Compound & Space group & Case & Method & Result \\
\hline
RuCo2NiSi8 & Pmmm & +2.4% shear strain between [010] and [100] & GGA-PBE & electronic DOS in a window of about ±0.4 eV centered on the Fermi energy 0.346 states/eV per atom \\
MoWGe2Si2 & P4mm & - & GGA-PBE & volume 14.5 Å³ per atom \\